Simulation summary

Al0.75Sc0.25N:La (16.7 cat%), layered hexagonal structure with the layers fixed flat, clamped to the wurtzite phase's (0001) plane at +3% biaxial strain, one quasi-random Al28Sc12La8N48 cell | r2SCAN meta-GGA (remark: not checked against measurements) | energy difference from the wurtzite film, E − E_film(wurtzite) 189.0 meV per formula unit